Al substituting for Ni at the coincidence interface of NiAl(110) with Si-terminated 3C-SiC(111) (one antisite in an interface area of 1.16 nm², surface-cell ratio 10:14, relative rotation 10.9°, mismatch accommodated in SiC (1.4%, -0.6%)) was studied in r2SCAN meta-GGA (remark: this method missed its lab check; an idealized interface, with no sites tried inside the SiC; includes a transfer of charge that parted faces wouldn't have), where its Rice–Wang ΔW_sep per antisite atom (SiC fracture surface, < 0 embrittling) equals -1.05 eV and its change in the work of separation per unit area for an antisite atom on the SiC fracture surface equals -0.15 J/m2.
Al on the Ru site at the coincidence interface between RuAl(110) and N-terminated TiN(111) (one antisite in an interface area of 1.64 nm², surface-cell ratio 13:21, relative rotation 11.3°, mismatch accommodated in TiN (1.7%, -1.2%)) was studied in RPBE (remark: the same calculation in r2SCAN missed its lab check; an idealized interface, with no sites tried inside the TiN), where its Rice–Wang ΔW_sep per antisite atom (TiN fracture surface, < 0 embrittling) equals -0.07 eV.